DFT results

Calculations on Rb2SnH5F in I4mm (+2.25% uniaxial strain along [100], other dimensions held) with PBEsol yield a harmonic mean of the directional hole effective masses of 0.993 m_0, a median of the energy distribution of optical transitions of 7.069 eV, an E_strain of 0.416 meV per atom and a σ (uniaxial, tension positive) of 0.559 GPa. With TPSS, we obtain for Li₂O₈IBr in I-4m2 (remark: doubtful) a harmonic mean of the directional hole effective masses of 3.925 m_0. Calculations on Al₅H₉ in I4mm with rev-vdW-DF2 yield a harmonic mean of the directional hole effective masses of 1.043 m_0 and a median of the energy distribution of optical transitions of 4.696 eV. Calculations on Al2SSe2 in I41md (at 4 GPa) with TM yield a harmonic mean of the directional hole effective masses of 0.436 m_0.